First-principles data

DFT (r2SCAN) gives SnHf2SiO8 (#12) (keeping the SnGe2SiO8 lattice) a nearest-neighbor distance averaged over all atoms of 1.828 angstrom and an average distance from the Hf site to its 6 nearest neighbors of 1.992 angstrom.
DFT (LDA) predicts that Mg2Zn2SeTe3 (#115) (sheared by +2.25% between the [100] and [001] axes) has an E_strained − E_unstrained of 0.749 meV per atom and a shear stress τ of 0.390 GPa.
MACE-MPA-0 (machine-learned potential) predicts that TiRu2Ni (#123) has a bulk elastic modulus of 199 GPa.
DFT (LDA) predicts that 3R-tungsten disulfide ([11-20] axis strained uniaxially by +3.6%) has a calculated direct gap Eg,dir of 1.633 eV. As measured, unstrained WS2 (3R, R3m) has a smallest direct gap of 2.06 eV (77 K, A exciton transition energy, exciton binding not added).
vdW-DF-C09 predicts that BaZn2SnGe (#44) (remark: doubtful: it includes the strain energy of another functional's geometry) has a ΔHf of -0.4 eV atom⁻¹.
SevenNet-l3i5+D3(BJ) (machine-learned potential) gives ZnHgGe2O6 (#146) a C44 of 68.52 GPa, a Poisson's ratio νH in the Hill approximation of 0.303, an aggregate compressional wave velocity VP of 6.059 km s⁻¹, an aggregate shear-wave velocity VS of 3.218 km s⁻¹ and a Debye temperature from elastic constants of 489.8 K.
DFT (r2SCAN) gives bct silicon (#139) ([001] axis strained uniaxially by -0.75%) an avg. transverse strain εT of 0.162 %.
DFT (PBEsol) predicts that BaCd3Te4 (P4/mmm) (on the lattice of BaCa3Te4) has a calculated energy band gap of 0.0 eV.
DFT (LDA) predicts that NbMoSe3Te (P3m1) (-3% biaxial strain in the (0001) plane) has a density of states within about 0.2 eV of the Fermi energy of 0.557 states/eV per atom.
HSE06+D3 gives GaSCl (#11) a calculated energy band gap of 4.0 eV.
DFT (PBEsol) gives BaMgSn (P4/nmm) a volume per atom of 32 Å³/atom.
r2SCAN+rVV10 gives VTiCN (#160) (at 5 gigapascals) a calculated energy band gap of 0.0 eV.
DFT (r2SCAN) predicts that Cu2InGaO4 (#51) (remark: without LO-TO splitting) has a top zone-centre optical mode of 741 1/cm.
hybrid DFT (HSE06) predicts that ordered In0.2Al0.8P (#44) (sheared by +2.25% between the [100] and [001] axes) has a calculated energy band gap of 2.1 eV.
DFT (PBEsol) predicts that YGe3 (Cmcm) (+2.4% biaxial strain in the (010) plane) has a softest optical mode frequency at q = 0 (negative if unstable) of 46.92 1/cm.
WC predicts that RbLiSO4 (F-43m) has a calculated direct gap Eg,dir of 5.227 eV.
TASK gives ScRuCo2C (P4/mmm) (+1% biaxial strain in the (001) plane) a magnetic moment per atom of 0.3 μB/atom.
PET-OMAD-S (machine-learned potential) gives Cu2HgSiSe4 (I-42m) (remark: without LO-TO splitting) a top zone-centre optical mode of 401 1/cm.
DFT (PBEsol) gives GeSn9 (R3m) a volume per atom of 34 Å³/atom.
LAK gives Hf2Se (P63/mmc) a density of states within about 0.2 eV of the Fermi energy of 0.347 states/eV per atom.
DFT (r2SCAN) gives InGa2P3 (#156) (under biaxial strain of +1.6% in the (0001) plane, other dimensions fixed) a nearest-neighbor distance averaged over all atoms of 2.404 angstrom, a minimum first-shell distance around Ga of 2.363 angstrom and a largest Ga–ligand distance in the first coordination shell of 2.438 angstrom.
DFT (PBEsol) predicts that zinc-blende SiGe (F-43m) (+1.2% biaxial strain in the (111) plane) has a volume per atom of 22 Å³/atom.
hybrid DFT (HSE06) gives RbCrS2 (#160) a volume per atom of 22 Å³/atom.
r2SCAN+D3(BJ) predicts that NbWMo2Se8 (#25) has a density of states within about 0.4 eV of the Fermi energy of 0.310 states/eV per atom.
DFT (PBEsol) predicts that PtPdTl (C2/m) has a volume per atom of 17 Å³/atom.
SCAN+rVV10 predicts that LaMn2Al2C (#123) (remark: doubtful) has a volume per atom of 16 Å³/atom.
HSEsol gives Ca2ScSe3 (C2/m) a calculated energy band gap of 0.0 eV.
DFT (PBEsol) predicts that ditantalum nitride (#162) has a volume per atom of 13 Å³/atom.
PET-MAD-S 1.6 (machine-learned potential) predicts that Cd2Zn5S7 (R3m) has a softest optical mode frequency at q = 0 (negative if unstable) of 27.16 1/cm, an average lattice thermal conductivity at 300 K of 8.536 W/(m K), a κph(300 K) perpendicular to the c axis of 9.869 W/(m K), a c-axis component of the lattice thermal conductivity tensor at 300 K of 5.871 W/(m K) and an isotropic average of the lattice thermal conductivity tensor at 300 K in the absence of isotopic disorder of 8.945 W/(m K).
WC predicts that CdNiSnSe4 (#82) (remark: not the ground state) has a ΔHf of -0.2 eV atom⁻¹.
MACE-MPA-0 (machine-learned potential) predicts that CrFe2Ir9 (#164) has a ΔHf of -0.1 eV atom⁻¹.
r2SCAN+D3(BJ) gives Hf2V3Pt (#166) ([0001] axis strained uniaxially by -1.5%) a volume per atom of 16 Å³/atom.